According to r2SCAN, rhombohedral TaBa3LiO6 (R-3c, rhombohedral) has a shortest Ta–O bond length of 2.01 Å, a shortest Li–O bond length of 2.35 Å and a shortest Ba–O bond length of 2.65 Å.
At the r2SCAN level, monoclinic Cu3AgSe2 (C2/m, monoclinic) shows a shortest Cu–Se bond length of 2.35 Å and a shortest Ag–Cu bond length of 2.73 Å.
According to r2SCAN, orthorhombic InCuNiGd2 (Amm2, orthorhombic) has a shortest Ni–Cu bond length of 2.44 Å, a shortest Ni–In bond length of 2.83 Å, a shortest Gd–Cu bond length of 2.89 Å and a shortest Gd–Ni bond length of 2.89 Å.
According to r2SCAN+rVV10, monoclinic C16H12O3 (P21, monoclinic) has a shortest C–H bond length of 1.08 Å, a shortest C–O bond length of 1.23 Å and a dNN(C–C) of 1.38 Å.
At the r2SCAN+rVV10 level, triclinic C9H12Br2CuN4O3 (P-1, triclinic) shows a shortest Cu–O bond length of 1.89 Å and a shortest H–Br bond length of 2.20 Å.
According to r2SCAN, trigonal CaBa3Sb2O6 (P-3m1, trigonal) has a shortest Sb–O bond length of 2.00 Å, a shortest Ca–O bond length of 2.28 Å and a shortest Ba–O bond length of 2.85 Å.
At the r2SCAN+rVV10 level, EuPo (Fm-3m) shows a shortest Eu–Po bond length of 3.34 Å.
At the r2SCAN level, GaF3 (Fd-3m) shows a shortest Ga–F bond length of 1.89 Å.
According to r2SCAN+U, cubic PuLaRb2O6 (Fm-3m, cubic) has a shortest Pu–O bond length of 2.01 Å, a shortest La–O bond length of 2.40 Å and a shortest Rb–O bond length of 3.12 Å.
According to r2SCAN+U, trigonal NiRbSbF6 (P3, trigonal) has a shortest Ni–F bond length of 1.96 Å, a shortest Sb–F bond length of 2.08 Å and a shortest Rb–F bond length of 2.78 Å.
At the r2SCAN level, triclinic Gd3NCl6 (P-1, triclinic) shows a shortest Gd–N bond length of 2.23 Å and a shortest Gd–Cl bond length of 2.67 Å.
According to r2SCAN+rVV10, Cs2MgBr4 (I4/mmm) has a shortest Mg–Br bond length of 2.67 Å and a shortest Cs–Br bond length of 3.59 Å.